Task: estimate the r²SCAN result for SiGe (P3m1).
Answer: hole mass (harmonic mean over directions) 0.178 m_e

Task: estimate the PBEsol result for B6Sb (R-3m).
Answer: hole mass (harmonic mean over directions) 0.517 m_e, shear modulus (Hill average) 136.6 GPa, Young's modulus (Hill average) 322.0 GPa, elastic constant C11 386.3 GPa and elastic constant C12 117.4 GPa